Simulation summary

Q: What does AMSET in r2SCAN with spin-orbit coupling give for β-GaSe in P63/mmc (temperature: 300, carriers: holes, doping: 19)?
A: The mobility of holes at 300 K by AMSET is 134 cm²/(V s) and the Seebeck coefficient with 10¹⁹ holes per cm³ at 300 K by AMSET is 221 μV/K.
Experiment gives GaSe (P63/mmc) a hole mobility of 60 cm²/(V s) (hexagonal, in the basal plane).